The reaction O-SiH3* + iPrOH → O-SiH2(OiPr)* + H2 (co-reactant's ligand exchange; following O-H* + SiH3(NiPr2) → O-SiH3* + HNiPr2; the grafted Si is bonded to one O of the surface) on hydroxylated α-cristobalite SiO2(101) (single silanols, 4.9 OH/nm²) (1.63 nm² supercell) was studied in rev-vdW-DF2//r2SCAN+rVV10 (remark: not checked against measurements), where its pre-reaction adsorption energy (negative = energetically favorable) equals -0.86 eV, its reaction energy with reactants and products at infinite separation equals -1.39 eV, its reaction energy from isolated reactants to adsorbed products (before desorption) equals -1.45 eV and its energy required to desorb the gaseous product equals 0.06 eV. Within rev-vdW-DF2, HCOO adsorbed on Ir(111) precovered with 1.2 (EtCp) per nm² (1.61 nm² cell) (remark: this method missed its lab check on clean surfaces; the clean surface's cell may differ in width) is found to have a weakening of adsorption relative to the clean surface (positive if weaker) of -0.06 eV. P-4m2 Si3Ge with 7.5×10²⁰ Be atoms/cm³ occupying 2.08% of the Si positions (ordered-alloy crystal, periodically repeated neutral dopant, C2v site next to 2 Si and 2 Ge, fixed undoped r2SCAN cell, no spin–orbit coupling) was studied in DFT (r2SCAN) (remark: the same calculation in HSE06 missed its lab check; another form is close in energy, and other methods may prefer it), where its theoretical Eg(doped) − Eg(undoped), taken between host-like band edges equals -0.083 eV. CH4* → CH3* + H* on the Al-terminated NiAl(100) surface was studied in harmonic transition-state theory on r2SCAN+rVV10//rev-vdW-DF2 (remark: the same calculation in rev-vdW-DF2 missed its lab check on barriers), where its log10(k1/s⁻¹), forward step, T = 200 °C equals 1.5, its log10(k1/s⁻¹), forward step, T = 300 °C equals 2.9, its log10(k1/s⁻¹), forward step, T = 400 °C equals 3.9, its base-10 logarithm of the per-site reverse rate constant in s⁻¹ at 300 °C and unit coverages equals -2.4 and its common logarithm of the reaction probability per molecule striking the surface from the gas at 300 °C equals -8.6.